Calculated properties

Within PET-OMat-S (machine-learned potential), Fe6AlSi (space group R-3m) (remark: without LO-TO splitting) is found to have an ω_max(Γ) of 371 cm-1.
PdTa2 (space group I4/mcm, no. 140) was studied in rSCAN, where its density of electronic states g(E) within roughly 0.2 eV on either side of the Fermi level equals 0.880 states/eV per atom.
Within r²SCAN, AgF6Sb (space group Fm-3m, no. 225) (remark: doubtful) is found to have a hole effective mass mh* harmonically averaged over directions of 2.772 m_e.
ordered HgGa1.5Al0.5In (space group Immm, no. 71) was studied in LDA, where its calculated VBM–CBM gap equals 0.0 eV.
Within SevenNet-0 (machine-learned potential), CoFe5GeMn (space group Pm, no. 6) is found to have a mean atomic volume of 12 Å³/atom.
Ni2PtSi (space group Pmma, no. 51) was studied in MACE-MPA-0 (machine-learned potential), where its lowest optical phonon frequency at Γ (imaginary shown as negative) equals -70.67 cm-1.
Within HSE, ordered Na0.5Li0.5ScS2 (space group P3m1, no. 156) (under biaxial strain of -3% in the (0001) plane) is found to have a lattice parameter a of 3.598 angstrom, a unit cell dimension c of 26.20 angstrom, a ρ_calc of 2.805 g/cm^3, a mean nearest-neighbour distance of 2.596 angstrom, a min. Li–1NN distance of 2.603 angstrom and a d_max from Li to its first coordination shell of 2.725 angstrom.
Within MACE-MPA-0 (machine-learned potential), AsFeNi (space group P-62m, no. 189) (remark: not the ground state) is found to have a mean atomic volume of 13 Å³/atom.
Within PBEsol+U, CaMnO3 (space group Cmcm, no. 63) is found to have a net spin moment of 0.6 Bohr magnetons per atom.
Within GGA-PBEsol, HgB4O7 (space group Cmcm) is found to have a lowest optical phonon frequency at Γ (imaginary shown as negative) of 79.23 cm-1, an orientationally averaged electronic relative permittivity εr,∞ of 3.729 and a directionally averaged long-wavelength refractive index of 1.931.
Within GGA-PBEsol, GaO5SrTa (space group C2/c, no. 15) (+1.5% [010] uniaxial strain) is found to have a calculated minimum direct band gap of 3.565 eV.
Ta2Fe3Ni (space group R-3m) (spins 120° order) was studied in SOGGA, where its net spin moment equals 0.0 Bohr magnetons per atom.